First-principles data

DFT-HSE06 run on TlBiTe2 (thallium bismuth telluride) [R3m] finished: calculated band gap Eg = 0.92 eV
vdW-DF-cx run on Mo2TiS5Se [Cm] finished: calculated band gap Eg = 0.00 eV
DFT-HSE06 run on Li2MgZnAs2 (lithium magnesium zinc arsenide) [P-4m2], 2/2 superlattice finished: calculated band gap Eg = 1.72 eV
rSCAN run on MgSeO4 [I-4] finished: calculated band gap Eg = 4.97 eV